1. Ca4Sn2N, (001)-oriented slab, ca. 7 Å thick, in the ordered crystal's own setting, outermost Ca sites occupied by Cd: MS-PBEl electron work function 4.3 eV
2. orthorhombic V5Si(010) surface (Cmmm), slab thickness = 12.2 Å: r2SCAN+D3(BJ)-ATM electron work function 5.0 eV
3. Co2AlSi, (110)-oriented slab, ca. 8 Å thick, in the ordered crystal's own setting, outermost Al sites occupied by In: HISS (remark: doubtful) electron work function 4.3 eV
4. hexagonal Mg4Ir2GeSi(11-20) surface (P-6m2), slab thickness = 10.5 Å: MS0 electron work function 4.3 eV
5. monoclinic WTi2VC4(010) surface (C2/m), slab thickness = 4.5 Å: PBEsol electron work function 4.3 eV
6. rhombohedral Ti2RhC(11-20) surface (R-3m), slab thickness = 8.9 Å: r2SCAN electron work function 3.6 eV
7. cubic Nb4InTe4Se4(001) surface (F-43m), slab thickness = 11.0 Å: PBEsol electron work function 4.8 eV
8. tetragonal LaY2In(100) surface (I-4m2), slab thickness = 7.1 Å: r2SCAN electron work function 3.1 eV
9. hexagonal Ti3In3Al2(10-10) surface (P-62m), slab thickness = 12.8 Å: r2SCAN+rVV10 electron work function 4.0 eV
10. hexagonal RhIn2(10-10) surface (P-62m), slab thickness = 6.4 Å: N12 electron work function 4.0 eV
11. cubic MgPtAs(110) surface (F-43m), slab thickness = 6.4 Å: r2SCAN electron work function 4.3 eV
12. tetragonal Ir8Pt(100) surface (I4/mmm), slab thickness = 12.2 Å: PBEsol electron work function 5.1 eV